DFT results

crystal, symmetry, system, method, result
VNbO4, I-4m2, "(100) surface, 7.7 Å film", DFT (PBEsol), DOS within ~0.2 eV of E_F 0.535 states/eV per atom; spin polarization near the Fermi level 86.38 %; maximum spin magnetic moment on a single atom 1.340 μB
Ti2CoAl3, P4mm, -, DFT (PBEsol), DOS within ~0.2 eV of E_F 0.811 states/eV per atom; VRH shear modulus G 45.75 GPa; Hill-averaged Young's modulus 122.6 GPa; C11 190.9 GPa; C12 84.91 GPa; C13 114.4 GPa